| Compound | Symmetry | System | Functional | Lattice constant a [Å] | Lattice constant c [Å] | Density [g/cm³] | Mean distance to the nearest neighbour [Å] | Shortest distance from Mn to its first shell of neighbours [Å] | Longest distance from Mn to its first shell of neighbours [Å] |
|---|---|---|---|---|---|---|---|---|---|
| MnFePdNi5 | P4/mmm | -2.25% biaxial strain in the (001) plane | PBEsol | 3.497 | 7.264 | 9.544 | 2.473 | 2.473 | 2.488 |